Calculated properties

| formula | symmetry | system | theory | remark | result |
|---|---|---|---|---|---|
| amorphous HfO2/monolayer WSe2 stack | - | O atom (bonded to 3 Hf at 2.08 to 2.13 Å; 1.5 Å into the amorphous HfO2 from the interface) in a stack | PBEsol ΔSCF on HSE06+D3(BJ) geometries | atoms' shifts narrowly missed their lab check; one small model of the interface | O 1s CLS vs. mean BE inside a-HfO2 -0.13 eV; initial-state contribution to the O 1s core-level shift relative to the mean line inside the amorphous HfO2 -0.06 eV; final-state contribution to the O 1s core-level shift relative to the mean line inside the amorphous HfO2 -0.07 eV |
| Si(100)-(2×1) with two Cl atoms per dimer, one at each end | - | O atom (in C4H10AlO; bonded to C and Al) of reacted AlMe2(OiPr) (split into C4H10AlClO (with Cl from the slab, with no bond to the surface) and CH3 (on Si)), surface coverage 0.85 nm⁻² | HSE06 ΔSCF on r2SCAN+rVV10 geometries | not checked against measurements; other products may be lower | O 1s BE shift (ref. O bound to C and Al in DMAI vapor) -0.53 eV |
| Mo(110)/a-Al2O3/Mo(110) | - | O atom (bonded to 4 Al at 1.82 to 2.08 Å; 3.1 Å into the amorphous Al2O3 from the electrode's outer plane) in a stack | LAK ΔSCF on r2SCAN geometries | atoms' shifts narrowly missed their lab check; one small model of the interface; the stack has a lower, rebuilt form; the shift's zero is unsure by a few tenths of an eV | ΔE_B(O 1s) relative to the a-Al2O3 average taken 3–5.5 Å from the metal electrode -0.13 eV |
| 4H-carborundum | P63mc, #186 | O in an interstitial position paired with O incorporated on the C sublattice, 4H polytype, charge +2, on the C site with 4 Si at 1.88 to 1.90 Å, atom: O with 1 C at 1.46 Å and 1 Si at 1.60 Å, part of the defect | r2SCAN ΔSCF | such values missed their lab check | O 1s core-level binding energy shift relative to substitutional O on the C site in charge state +2 -0.85 eV; initial-state contribution to the O 1s core-level shift relative to substitutional O on the C site in charge state +2 -1.55 eV; O 1s XPS shift due to final-state effects (referenced to oxygen substituting for carbon in the +2 charge state) 0.70 eV |
| amorphous SiO2 with 4.1 Si-CH3 per nm² | - | O atom (in CO2; bonded to C) of reacted CO2 (turned into C2H3O2 (with CH3 from the slab, on Si)), coverage 0.69 per nm² | HSE06 ΔSCF on r2SCAN+rVV10 geometries | not checked against measurements; one small patch, and a learned potential made the glass; other products may be lower | O 1s core-level shift with respect to C-bound O in gaseous CO2 -4.48 eV |
| SiO2/Si0.75Ge0.25(001) stack with the Si0.75Ge0.25 coherently strained to silicon | - | O atom (bonded to 2 Si at 1.61 to 1.68 Å with an angle of 150°; 2.5 Å from the defect's centre; 0.1 Å into the Si0.75Ge0.25 from the interface) at interstitial H (charge +1; 1.0 Å into the Si0.75Ge0.25 from the interface) in a stack | HSE06 ΔSCF | atoms' shifts narrowly missed their lab check; one small model of the interface; the alloy is an ordered stand-in; includes this model's interface dipole | O 1s binding energy shift relative to the average inside the defect-free amorphous SiO2 -0.24 eV |
| a-InGaZnO (In:Ga:Zn = 2:1:3) | - | hydroxyl's O at interstitial H (charge -1; with two electrons trapped on metals) | LAK ΔSCF on r2SCAN geometries | a learned potential made the glass; without the cell's charged background, about 0.2 eV higher per unit of positive charge; most sites may ionize in a larger cell; most sites include a lasting rearrangement of the glass; most sites are probably less stable than at charge +1 | O 1s BE shift vs. the defect-free film's O mean (average of 8 sites) 0.91 eV; O 1s chemical shift with respect to the average O 1s binding energy in the defect-free film, lowest of 8 sites -0.04 eV; O 1s core-level shift (CLS) from the mean O 1s BE of the defect-free film, maximum across 8 sites 1.48 eV |
| amorphous InGaZnO4 of low density (5.24 g/cm³) | - | O atom (neighbours Ga at 1.86 Å (which has 3 O), Zn at 2.06 Å (5 O), Zn at 2.16 Å (4 O), In at 2.19 Å (5 O); 2.7 Å from the defect) at interstitial H (charge -1; as H on metal; nearest metals Ga at 1.6 Å, Ga at 2.5 Å, In at 2.7 Å, Ga at 3.2 Å and Ga at 3.8 Å) | LAK ΔSCF on r2SCAN geometries | not checked against measurements; a learned potential made the glass; usually not the lowest form at this charge; without the cell's charged background, about 0.2 eV higher per unit of positive charge | O 1s core-level shift (CLS) from the mean O binding energy in the pristine film -0.74 eV |